r²SCAN run on AcInSi(112̄0) slab (P6̄m2) finished: surface energy per unit area = 0.66 J/m^2
r²SCAN run on Y₃Ta₂Si₃ (P6₃/mcm) finished: ρ = 7.36 g/cm3, E_hull (compound itself excluded from the hull) = 136 meV atom⁻¹, E_coh per atom = 5.89 eV per atom, total density of states (TDOS) at EF = 0.58 per eV per atom
HSE (33% exact exchange) with PBEsol spin-orbit shift run on 10^18.7 cm⁻³ Cu-doped CdTe from growth at 700 °C and anion share 1 finished: acceptor ionization energy EA = 0.100 eV
r²SCAN run on ThTcRuP₂ (P4/nmm) finished: enthalpy of formation = -0.95 eV per atom
HSE06 run on CsTaSe₃ (Cmc2₁) finished: computed band-gap energy = 0.72 eV
r2SCAN+rVV10 run on Th₂N₂Te (P3̄m1) finished: net magnetic moment μ = 0.00 Bohr magnetons per atom
HSE06+D3 run on PbMg(BO₃)₂ (R3̄) finished: volume per atom = 9.9 Å³ per atom
r2SCAN+rVV10 run on AcSBr(0001) slab (R3̄m) finished: VBM depth below vacuum = 6.44 eV